Computed values

| Crystal | System | Method | Remark | Result |
|---|---|---|---|---|
| wurtzite-type AlN with beryllium substituted on 12.5% and zirconium on 12.5% of the cation sites | stress-free, Al₃₆Be₆Zr₆N₄₈ SQS supercell, one configuration | r²SCAN | not checked against measurements | lattice constant a 3.160 Å; lattice constant c 4.937 Å |
| reactant complex of the gas-phase reaction CH3C(O)OH + SiH(NH2)3 → H2 + Si(NH2)3(OC(O)(CH3)) | singlet; second reactant: a molecular model of a hydride on nitride; surface modeled: silicon nitride | ωB97X-D3(BJ) | - | H-O distance (bond that the reaction breaks) 1.01 Å; H-O Mayer bond order (bond that the reaction breaks) 0.88; Si-H distance (bond that the reaction breaks) 1.49 Å; Si-H Mayer bond order (bond that the reaction breaks) 0.96; H-H distance (bond that the reaction forms) 3.17 Å; H-H Mayer bond order (bond that the reaction forms) 0.00 |
| first TS on the Si-N cleavage pathway for NH₂O⁻ attack on the silicon nitride model cluster Si(NHSiH₃)₂(OH)-NHSiH₃ (solvent: water) | 3 further explicit waters, etchant at 1 mol/L, associative path; at this point: Si-O forms | B3LYP-D4/C-PCM | - | Si-N distance (bond to the leaving group) 1.726 Å; magnitude of the imaginary frequency 109 cm-1; Si-O distance (forming bond) 2.457 Å; angle between the forming bond and the bond to the leaving group 80 degrees |
| HexSH adsorbed on β-Si3N4(0001) with 6.0 F and 6.0 NH per nm² | associative (non-dissociative) adsorption at 0.67 nm⁻² | HSE06-D3//r²SCAN+rVV10 | not checked against measurements | adsorption energy (negative if bound) -0.72 eV |
| amorphous indium gallium oxide with an atomic In:Ga ratio of 1:1 | In atom (neighbours O at 2.04, 2.05, 2.11 and 2.14 Å; nearest metal Ga at 3.35 Å; 4.82 Å from the defect) at an O vacancy (charge +1; the missing O was bonded to 3 Ga; nearest metals Ga at 1.9 Å, Ga at 2.1 Å, Ga at 2.3 Å, Ga at 3.3 Å and In at 3.4 Å) | LAK on r²SCAN geometries | a learned potential made the glass; the structure isn't a minimum in HSE06; it may ionize in a larger cell; this form is never the stable one in HSE06 | net s spin on the atom (in its PAW sphere) 0.004 electrons; net p spin on the atom (in its PAW sphere) 0.002 electrons; net d spin on the atom (in its PAW sphere) 0.001 electrons |
| the gas-phase dissociative ionization e⁻ + PtCl(CO) → Pt(CO) + Cl⁺ + 2 e⁻ | - | r²SCAN-D4//ωB97X-D3(BJ) | not checked against measurements | thermochemical threshold energy at 0 K 16.20 eV |
| In-Ga-Zn oxide (amorphous, 3:2:1 metal atomic ratio) | In atom (bonded to 5 O; to 6 O without the defect; 2.44 Å from the defect) at an O vacancy (charge +2; the missing O was bonded to 2 In and 2 Ga; nearest metals In at 2.2 Å, Ga at 2.2 Å, Ga at 2.3 Å, In at 2.4 Å and In at 3.0 Å) | HSE06 on r²SCAN geometries | such values missed their lab check, which had only other elements; a learned potential made the glass; includes a lasting rearrangement of the glass | quadrupole coupling C_Q of ¹¹⁵In 161 MHz |
| phosphosilicate glass (PSG) with P:Si = 1:8 (Si₃₂P₄O₇₄ model) | reaction P-O + HCl → P-Cl + H-O of one molecule with one P-O bond, for cleavage of one typical 1.57 Å bond between the P under attack (bound to 4 O) and the departing O (bound to 1 P and 1 Si, bond angle 122°) | PBE0-D3(BJ) on r²SCAN+rVV10 geometries | the same calculation in r2SCAN+rVV10 missed its lab check on reaction energies; the glass is a bond-switching model; other bonds change too | reaction energy (from the free gas and the empty glass, negative if favourable) 1.07 eV |
| SiH₃* → SiH₂* + H* step on the Si-terminated PtSi(011) slab (axes b < a < c) | - | rev-vdW-DF2 | this method missed its lab check; the saddle has no imaginary mode on a rigid slab | activation barrier from the adsorbed reactant 0.72 eV |
| boron-doped wurtzite GaN (8.33% of cation sites) | (0001) film, +1% biaxial strain, one Ga₄₄B₄N₄₈ SQS, lowest-barrier unconstrained switching path found, 48 f.u. | LDA | not checked against measurements | switching barrier 115.9 meV per formula unit |
| elementary step CFO* + * → CF* + O* on Rh(111) | - | harmonic transition-state theory on optB88-vdW//rev-vdW-DF2 | the same calculation in rev-vdW-DF2 missed its lab check on barriers | log10 of the forward rate constant in s⁻¹ (200 °C) -3.7; log10 of the forward rate constant in s⁻¹ (300 °C) -0.8; log10 of the forward rate constant in s⁻¹ (400 °C) 1.2; log10 of the backward rate constant in s⁻¹ (300 °C, per site at unit coverages) -2.3 |
| Ruddlesden-Popper Sr4Ti3O10 with 1 Zr for Ti in 2 formula units | stress-free, space group C2/m | GGA-PBEsol | not checked against measurements | lowest zone-center optical phonon (34-atom cell, no LO-TO splitting) 29 cm-1; highest zone-center optical phonon (34-atom cell, no LO-TO splitting) 813 cm-1 |